Calculated properties

Calculations on an unsupported (101) nanosheet comprising 4 cationic layers of orthorhombic Pca21-ZrO2 (c as polar axis, positive polar surface functionalized with OH⁻ and negative one with H⁺, areal density 1 per 37 Å² each) with r²SCAN+rVV10 (remark: not checked against measurements) yield a spacing between cation layers 1 and 2 (counted from the polarization's positive face) of 1.616 Å, a spacing between cation layers 2 and 3 (counted from the polarization's positive face) of 1.954 Å and a spacing between cation layers 3 and 4 (counted from the polarization's positive face) of 1.606 Å.